Compound  Symmetry  System  Functional  Remark  Result
HgBeSe<sub>2</sub>  I-42d  beryllium vacancy, under the most favorable growth conditions for the defect  r²SCAN with HSE06 band edges  -  formation energy in the +4 charge state with the Fermi level at the valence band maximum 1.00 eV; formation energy in the +3 charge state with the Fermi level at the valence band maximum 0.88 eV; formation energy in the +2 charge state with the Fermi level at the valence band maximum 0.67 eV; formation energy in the +1 charge state with the Fermi level at the valence band maximum 1.30 eV; formation energy in the 0 charge state with the Fermi level at the valence band maximum 1.44 eV; formation energy in the -1 charge state with the Fermi level at the valence band maximum 2.28 eV
cubic antiperovskite Na<sub>3</sub>OCl  -  chlorine self-interstitial, under the most favorable growth conditions for the defect  r²SCAN with HSE06 band edges  -  formation energy in the +1 charge state with the Fermi level at the valence band maximum 2.29 eV; formation energy in the 0 charge state with the Fermi level at the valence band maximum 3.77 eV; formation energy in the -1 charge state with the Fermi level at the valence band maximum 4.01 eV
Al8SbAs7  F-43m  C on As's site, site 24g at 0.5 0.25 0.25, in the growth that favours it most  r²SCAN with HSE06 band edges  -  formation energy in the 0 charge state with the Fermi level at the valence band maximum 1.99 eV; formation energy in the -1 charge state with the Fermi level at the valence band maximum 2.06 eV
Sr3B6O11F2  P21  La on Sr's site, site 2a at 0.45 0.16 0.95, in the growth that favours it most  r²SCAN with HSE06 band edges  -  formation energy in the +1 charge state with the Fermi level at the valence band maximum -3.85 eV; formation energy in the 0 charge state with the Fermi level at the valence band maximum 1.86 eV; formation energy in the -1 charge state with the Fermi level at the valence band maximum 7.78 eV; formation energy in the -2 charge state with the Fermi level at the valence band maximum 15.09 eV; formation energy in the -3 charge state with the Fermi level at the valence band maximum 22.69 eV
CaGeO3  I41/a  Ho on Ca's site, site 8c at 0 0 0, in the growth that favours it most  r²SCAN with HSE06 band edges  further charges may be stable  formation energy in the +1 charge state with the Fermi level at the valence band maximum -3.36 eV
SrPTe3  P21/c  Sr vacancy, in the growth that favours it most  r²SCAN+rVV10 with HSE06 band edges  further charges may be stable  formation energy in the +2 charge state with the Fermi level at the valence band maximum 1.98 eV; formation energy in the 0 charge state with the Fermi level at the valence band maximum 1.75 eV; formation energy in the -1 charge state with the Fermi level at the valence band maximum 2.41 eV; formation energy in the -2 charge state with the Fermi level at the valence band maximum 3.10 eV
CuInZrSe<sub>3</sub>  Cmcm  magnesium dopant on a copper site, under the most favorable growth conditions for the defect  r²SCAN with HSE06 band edges  -  formation energy in the +1 charge state with the Fermi level at the valence band maximum 0.14 eV; formation energy in the 0 charge state with the Fermi level at the valence band maximum 0.93 eV
ordered Mg<sub>0.125</sub>Cd<sub>0.875</sub>Te  F-43m  cadmium vacancy, 4b site (0.5, 0.5, 0.5), under growth conditions most favorable to the defect  r²SCAN+rVV10 with HSE06 band edges  further charges may be stable  formation energy in the +4 charge state with the Fermi level at the valence band maximum 2.32 eV; formation energy in the +3 charge state with the Fermi level at the valence band maximum 1.76 eV; formation energy in the +2 charge state with the Fermi level at the valence band maximum 1.57 eV; formation energy in the +1 charge state with the Fermi level at the valence band maximum 2.63 eV; formation energy in the 0 charge state with the Fermi level at the valence band maximum 2.04 eV; formation energy in the -1 charge state with the Fermi level at the valence band maximum 2.24 eV
BiMgVO<sub>5</sub>  P2<sub>1</sub>/c  bismuth vacancy, under the most favorable growth conditions for the defect  r²SCAN with HSE06 band edges  further charges may be stable  formation energy in the +3 charge state with the Fermi level at the valence band maximum 3.10 eV; formation energy in the +2 charge state with the Fermi level at the valence band maximum 2.94 eV; formation energy in the +1 charge state with the Fermi level at the valence band maximum 3.90 eV; formation energy in the 0 charge state with the Fermi level at the valence band maximum 5.10 eV; formation energy in the -1 charge state with the Fermi level at the valence band maximum 6.66 eV; formation energy in the -2 charge state with the Fermi level at the valence band maximum 8.17 eV
Dy2O3  P-3m1  O vacancy, site 1a at 0 0 0, in the growth that favours it most  r²SCAN with HSE06 band edges  further charges may be stable  formation energy in the +2 charge state with the Fermi level at the valence band maximum -8.06 eV; formation energy in the +1 charge state with the Fermi level at the valence band maximum -3.50 eV; formation energy in the 0 charge state with the Fermi level at the valence band maximum 0.28 eV
SrY<sub>2</sub>Si<sub>3</sub>O<sub>10</sub>  P-1  strontium-on-yttrium antisite defect, most favourable growth environment for this defect, position 2i, (x, y, z) = (0.36, 0.75, 0.99)  r²SCAN with HSE06 band edges  further charges may be stable  formation energy in the +1 charge state with the Fermi level at the valence band maximum 1.87 eV; formation energy in the 0 charge state with the Fermi level at the valence band maximum 1.68 eV; formation energy in the -1 charge state with the Fermi level at the valence band maximum 3.22 eV
Na<sub>2</sub>Cu<sub>4</sub>S<sub>3</sub>  C2/m  hydrogen interstitial, under the most favorable growth conditions for the defect  r²SCAN with HSE06 band edges  -  formation energy in the +1 charge state with the Fermi level at the valence band maximum 1.35 eV; formation energy in the -1 charge state with the Fermi level at the valence band maximum 1.80 eV